rev-vdW-DF2 run on tetragonal BrFeInP (space group P4mm, tetragonal) finished: computed Eg = 0.00 eV